Calculated properties

r2SCAN+D3(BJ) predicts that triclinic ordered Sb₂Se₁.₂₅S₀.₂₅Te₁.₅ (P1) (remark: doubtful: it includes the strain energy of another functional's geometry) has a Sb₄S₃Te₃–Sb₄Se₃Te₃ mixing energy (P1 endmembers as reference) of 0.491 meV per atom.
r2SCAN+D3(BJ) gives triclinic ordered Sb₂Se₀.₅STe₁.₅ (P1) (remark: doubtful: it includes the strain energy of another functional's geometry) a Sb₄S₃Te₃–Sb₄Se₃Te₃ mixing energy (P1 endmembers as reference) of -0.967 meV per atom.